When dissociative electron attachment to gas-phase SbOBr2 yielding SbOBr⁻ + Br is calculated with B2GP-PLYP-D3(BJ)//ωB97X-D3(BJ) (remark: not checked against measurements), the thermochemical reaction threshold ΔE(0 K) is -0.96 eV.

We ran HSE06 on r2SCAN geometries on a Ga atom (with a share of the trapped electrons; neighbours O at 1.92, 2.04 and 2.27 Å; nearest metal Ga at 2.49 Å; 4.92 Å from the defect) at interstitial H (charge -1; as a hydroxyl; nearest metals Ga at 2.3 Å, Ga at 2.5 Å, Ga at 2.6 Å, Ga at 2.9 Å and Ga at 3.2 Å) in am-Ga2O3 (remark: such values missed their lab check; a learned potential made the glass; metals trap two of the electrons, and in HSE06 such forms are almost never as stable as charge +1; includes a lasting rearrangement of the glass) and found that its ⁷¹Ga NMR quadrupolar coupling parameter C_Q is -37.7 MHz and its electric-field-gradient (EFG) asymmetry η is 0.43.

When cubic Al (Fm-3m, cubic) ([111] compression with full transverse and shear relaxation) is calculated with DFT (r2SCAN), the energy increase ΔE over the unstrained state at 12% compressive strain is 112.2 meV/atom.

We ran rev-vdW-DF2 on Cp/Ru(0001) (simulation cell of 1.59 nm² in the surface plane) (remark: not checked against measurements) and found that its mean reaction energy per adsorbate for forming the adlayer from CH4(g) and H2(g), at 0.6 nm⁻² is 3.54 eV, its mean reaction energy per adsorbate for forming the adlayer from CH4(g) and H2(g), at 1.3 nm⁻² is 3.57 eV, its mean reaction energy per adsorbate for forming the adlayer from CH4(g) and H2(g), at 1.9 nm⁻² is 3.65 eV, its mean reaction energy per adsorbate for forming the adlayer from CH4(g) and H2(g), at 2.5 nm⁻² is 3.74 eV, its mean reaction energy per adsorbate for forming the adlayer from CH4(g) and H2(g), at 3.1 nm⁻² is 4.02 eV and its mean reaction energy per adsorbate for forming the adlayer from CH4(g) and H2(g), at 4.4 nm⁻² is 4.73 eV.

We ran CCSD(T)//PBE0-D3(BJ) on the gas-phase reaction Sc(Me-amd)Cp2 → Sc(CH3)Cp2 + CH3NCNCH3 (Me-amd: N,N'-dimethylacetamidinate) (remark: the same calculation in ωB97M-V missed its lab check on main-group barriers; the saddle lies below the separated products; a bond opens before this saddle, over an unknown barrier) and found that its enthalpy of activation at 298 K for a single step is 245.7 kJ/mol.

When the loss of one H atom from adsorbed BHOH to the Mo(111) surface, leaving BOH* and H* is calculated with RPBE//rev-vdW-DF2 (remark: not checked against measurements), the surface reaction energy ΔE, each adsorbate in its own cell is -0.08 eV.

We ran r2SCAN+rVV10 on the reaction C4H9S* + NH3 → BuSH + NH2* at a full inhibitor layer of butanethiol (bound by BuSH → C4H9S* + ½ H2; 6.1 per nm²) on bare Cu(111) (1.48 nm² cell) (remark: this method missed its lab check on layers' densities and losses) and found that its energy of the adsorbed products relative to the separated reactants is 1.55 eV, its net reaction energy with reactants and products at infinite separation is 2.44 eV and its product desorption energy is 0.89 eV.

When dissociative electron attachment to gas-phase Ti(O)H yielding TiH⁻ + O is calculated with ωB97M-V//ωB97X-D3(BJ) (remark: not checked against measurements), the thermochemical reaction threshold ΔE(0 K) is 6.23 eV.

When an O atom (bonded to 2 In and 1 Ga; to 2 In and 2 Ga without the defect; 3.31 Å from the defect) at an O vacancy (charge +2; the missing O was bonded to 1 In, 1 Ga and 2 Zn; nearest metals Zn at 1.8 Å, Zn at 1.8 Å, Ga at 2.7 Å, In at 3.0 Å and Zn at 3.0 Å) in amorphous InGaZnO4 (cooled at 3 K/ps) is calculated with HSE06 on r2SCAN geometries (remark: such values missed their lab check; a learned potential made the glass; includes a lasting rearrangement of the glass), the nuclear quadrupole coupling constant C_Q of ¹⁷O is 3.00 MHz.

We ran r2SCAN on r2SCAN+rVV10 geometries on an isolated slab with 6 metal-atom layers built from bulk P42/nmc Hf0.5Zr0.5O2 in the (001) orientation (1×2 periodicity, adsorbate-free, plane-by-plane Hf/Zr alternation, hkl relative to a 3.6 × 3.6 × 5.2 Å cell) (remark: not checked against measurements; it may have no barrier to the lower form; only metastable) and found that its E_surf (mean of both faces) is 1.43 J m-2, its relative energy ΔE referenced to monoclinic P21/c bulk is 494.0 meV per cation and its magnitude of the vacuum potential step across the slab is 0.00 eV.

We ran ωB97X-D3(BJ) on the transition state of the gas-phase protolysis Mo(CH2CHCH2)Cp(CO)2 + N2H4 → Mo(NH2NH)Cp(CO)2 + CH3CHCH2 (via the spin-singlet route) and found that its magnitude of the imaginary wavenumber is 928 cm-1 and its sum of Hirshfeld atomic charges Σq over the fragment from reactant 1 is 0.06 e.

When the ligand transfer Cl* + H(Me2amd) → Me2amd* + HCl (Me2amd = N,N'-dimethylacetamidinate), which hands Me2amd to a top Cu atom (originally bonded to 3 Cl) on CuCl(110) (1.60 nm² cell) is calculated with transition-state theory on ωB97M-V//r2SCAN+rVV10 (remark: r2SCAN+rVV10 missed its lab check on barriers; a higher saddle may lie on the way; the products lie above the transition state; the whole slab distorted, so it may not be the real surface), the log10 of the unimolecular rate constant in s⁻¹ at 150 °C, adsorbed state to transition state is -7.6, the log10 of the unimolecular rate constant in s⁻¹ at 250 °C, adsorbed state to transition state is -3.9 and the log10 of the unimolecular rate constant in s⁻¹ at 350 °C, adsorbed state to transition state is -1.3.

When calcium interstitial migration in monoclinic ZrO2 (P2_1/c, monoclinic) (path: the lowest for long-range travel within one plane, charge +2) is calculated with DFT (r2SCAN) (remark: a rival form or path lies close; not checked against measurements), the migration energy Em at ΔV/V0 = -1.5% (hydrostatic) is 2.234 eV, the migration energy Em at ΔV/V0 = +1.5% (hydrostatic) is 2.008 eV, the diffusion barrier at -2% equibiaxial strain in the (001) plane is 2.153 eV, the diffusion barrier at +2% equibiaxial strain in the (001) plane is 2.100 eV, the Em under [100] uniaxial stress at -1% strain is 2.156 eV and the Em under [100] uniaxial stress at +1% strain is 2.124 eV.

We ran hybrid DFT (HSE06) on a near-interface Sb_Si defect on a Si DB site (three N neighbors) in the SiO2/Si3N4 stack (z = 2.0 Å into amorphous Si3N4, with z = 0 at interface 1) (remark: one site in one model; shallow levels aren't counted; the defect moves or rebonds away from this site) and found that its stable charge state q at EF = EV (amorphous Si3N4) is 0.00 e and its equilibrium charge state at EF = EC in a-Si3N4 is -2 e.

We ran ωB97M-V//ωB97X-D3(BJ) on gaseous AlMe2(O2CH) (name: (formato)dimethylaluminium) and found that its energy of the optimised cation relative to the vertically ionised molecule is -0.78 eV.

We ran rev-vdW-DF2 on r2SCAN+rVV10 geometries on one CO molecule in hydrogenated amorphous silicon-carbon alloy (a-SiC:H) with 42 at.% H (model composition Si40C44H60) (at the bottleneck of one simulation cell, centered 1.23 Å from the nearest atom of the unperturbed glass, shortest guest–host contact C···H 1.87 Å) (remark: not checked against measurements; the glass is a bond-switching model; for the intact gas, which may also react with the glass) and found that its permeation barrier (highest point on the lowest-barrier path through the glass, relative to the free gas) is 0.96 eV and its bottleneck energy of the easiest diffusion path through the glass, relative to the most stable site is 1.16 eV.

We ran r2SCAN on r2SCAN+rVV10 geometries on a surface Ni atom (bonded to 4 Si; level with the surface's top heavy atom; one of 4 alike) of bare NiSi (010) substrate (Pnma axes, b < a, c) (remark: the thin slab distorts; the surface is metastable, as it has a lower form) and found that its ground-state q_Bader(Ni) is -0.56 e and its Bader charge on Ni in the core-hole state, including the charge of the hole is -0.13 e.

When Pca2₁ ZrO2 with Sr on 3.12% and W on 3.12% of the cation sites (fully relaxed, single Zr30SrWO64 SQS) is calculated with DFT (r2SCAN) (remark: not checked against measurements), the theoretical energy band gap (counting any defect levels) is 2.94 eV.

When wurtzite Al0.67Sc0.33N with Be on 6.25% of the cation sites and compensating vacancies on 2.08% of the N sites (stress-free, one quasi-random Al29Sc16Be3N47 cell) is calculated with DFT (LDA) (remark: the same calculation in HSE06 missed its lab check), the theoretical energy band gap (counting any defect levels) is 2.00 eV.

When interstitial oxygen in tetragonal rutile SnO2 (charge +1, spin 1/2, about C1 symmetry, nucleus: O with 3 Sn at 2.05 to 2.10 Å, 2.67 Å from the atom with the most spin) is calculated with DD-PBE0 on HSE06 geometries, the ¹⁷O hyperfine coupling (Axx + Ayy + Azz)/3 is -3.61 MHz, the anisotropic part b of the ¹⁷O hyperfine interaction (A∥ = a_iso + 2b) is -2.14 MHz, the CQ(¹⁷O) is 6.72 MHz and the net spin within the atom's Voronoi cell is 0.011 electrons.

When the etch step CH3Cl(g) → CH3 (on 1 Si) + Cl (on 1 Si) (CH3Cl breaking its C-Cl bond) on bare Si(100), with buckled dimers (p(2×2)) (1.18 nm² cell) is calculated with transition-state theory on rev-vdW-DF2//r2SCAN+rVV10 (remark: not checked against measurements), the lg(r/s⁻¹) per free surface site at 600 °C, starting from the gas at a pressure of 1 Torr is 4.6, the log10 of the unimolecular rate constant in s⁻¹ at 25 °C, adsorbed state to transition state is 10.8, the log10 of the unimolecular rate constant in s⁻¹ at 250 °C, adsorbed state to transition state is 11.6 and the log10 of the unimolecular rate constant in s⁻¹ at 600 °C, adsorbed state to transition state is 12.1.

We ran optB88-vdW//rev-vdW-DF2 on scission of surface-bound CH3C(CH)CH into surface-bound CH3CCH and CH on W(110) (remark: the same calculation in rev-vdW-DF2 missed its lab check) and found that its energy barrier for the surface reaction from the adsorbed initial state is 0.22 eV.

We ran HSE06+D3(BJ)//r2SCAN+rVV10 on a 2-atom Cu cluster on bare hexagonal La2O3(0001) (before reaction with the surface) (remark: the same calculation in r2SCAN+rVV10 missed its lab check) and found that its energy of the heaped or upright form less the flat-lying form is 0.09 eV.

We ran r2SCAN with HSE06 band edges on aluminum-site chromium in alpha-Al2O3 (R-3c, rhombohedral) (remark: less sure for a partly filled d or f shell; an unsure finite-size correction; the carriers may be the host's own; a charge may not be stable; the host's gap may be too narrow; this method missed its lab check) and found that its (3+/2+) defect level above the top of the valence band is 0.35 eV and its (3+/2+) defect level below the bottom of the conduction band is 7.75 eV.

We ran r2SCAN-D4//ωB97X-D3(BJ) on the gas-phase addition Ta((CH3)3CN)(N(CH3)2)3 + SiH4 → TaH(SiH3NC(CH3)3)(N(CH3)2)3 (remark: not checked against measurements) and found that its H(TS) − H(separated reactants) at 298 K on the singlet (S = 0) surface is 35.7 kJ/mol.

We ran DFT (r2SCAN) on Sb on Si's site in alpha-quartz SiO2 (P3221) (net spin 1 μB at charge 0 and 0 μB at charge -1, in a metastable form at charge 0) (remark: such barriers missed their lab check, and real ones can be far lower) and found that its classical electron capture barrier at charge 0 from the configuration coordinate diagram is 0.72 eV, its electron capture barrier from Marcus theory (initial charge state 0) is 0.67 eV, its classical activation energy for hole capture at charge -1, from the CC diagram is 1.16 eV and its Marcus hole-capture barrier, q = -1 is 0.64 eV.

When the reaction HCl(g) → HCl(surface, split or whole) on initially bare amorphous HfO2, after adsorbing 5.0 HCl per nm² (1.20 nm² cell) is calculated with r2SCAN+rVV10 (remark: not checked against measurements; a rebuilt layer, which a real surface needn't reach; one patch of a glass that a learned potential made), the mean energy of reaction for building up this coverage from zero is -1.73 eV and the mean energy of reaction for raising the coverage from 2.5 per nm² to this value is -1.37 eV.

We ran r2SCAN with spin–orbit coupling + Boltzmann transport with a constant relaxation time on ScRhSi (Pnma) (r2SCAN structure, axes b < a < c) (remark: the same calculation in r2SCAN missed its lab check on Hall coefficients for a constant mean free path; the mean Hall coefficient's sign depends on the scattering that is assumed) and found that its ordinary low-field Hall coefficient RH for B ∥ a at 295 K (negative for electrons) is 2.34 ×10⁻¹⁰ m³/C, its ordinary low-field Hall coefficient RH for B ∥ b at 295 K (negative for electrons) is 1.67 ×10⁻¹⁰ m³/C, its ordinary weak-field Hall coefficient at 295 K with the field along the c axis (negative for electron-like carriers) is -3.21 ×10⁻¹⁰ m³/C and its direction-averaged initial slope dρ_H/dB of the ordinary Hall resistivity at 295 K (negative if electron-like) is 0.267 ×10⁻¹⁰ m³/C.

When the reaction Be (adatom) + Al (top layer) → Be (top layer) + Al (adatom) (incorporation of an adatom) on bare AlN(10-10) surface (1.23 nm² slab cell) is calculated with RPBE//r2SCAN+rVV10 (remark: not checked against measurements), the incorporation energy ΔE (exothermic negative) is -0.77 eV.

When an In atom (bonded to 5 O; 3.83 Å from the defect) at interstitial H (charge -1; as H on metal; nearest metals In at 1.8 Å, In at 2.2 Å, Ga at 2.6 Å, In at 2.8 Å and In at 3.4 Å) in amorphous phase of In-Ga-Zn-O with 3:1:1 cation stoichiometry is calculated with HSE06 on r2SCAN geometries (remark: such values missed their lab check, which had only other elements; a learned potential made the glass; usually not the lowest form at this charge; includes a lasting rearrangement of the glass), the QCC C_Q for In-115 is 202 MHz.

When SiHI3 on the Co/Si-terminated (100) surface of CoSi is calculated with r2SCAN+rVV10//rev-vdW-DF2 (remark: the same calculation in rev-vdW-DF2 missed its lab check on binding energies; an adsorbate has partly split; some starts fell apart, so it may be short-lived; the slab's lower magnetic state isn't used), the Gibbs adsorption energy within the harmonic approximation at 200 °C and 10 Pa is -1.66 eV, the Gibbs adsorption energy within the harmonic approximation at 300 °C and 10 Pa is -1.39 eV and the Gibbs adsorption energy within the harmonic approximation at 400 °C and 10 Pa is -1.12 eV.

We ran a collision-limit estimate on CCSD(T)//PBE0-D3(BJ) on the gas-phase reaction SnEt → Sn + Et (remark: not checked against measurements; spin-orbit coupling is treated only roughly) and found that its upper bound on log10(k∞/s⁻¹) at 200 °C is -3.2, its upper bound on log10(k∞/s⁻¹) at 300 °C is 0.1 and its upper bound on log10(k∞/s⁻¹) at 400 °C is 2.4.